Calculated properties

[r2SCAN on HSE06 geometries] periclase (magnesium monoxide), magnesium-site mercury, charge +1, spin 1/2, about D4h symmetry, nucleus: Mg with 6 O at 1.99 to 2.12 Å, 4.28 Å from the atom with the most spin, mean of 2 alike: magnesium-25 quadrupole coupling constant eQV_zz/h = -6.78 MHz, local spin population from Voronoi analysis = -0.001 electrons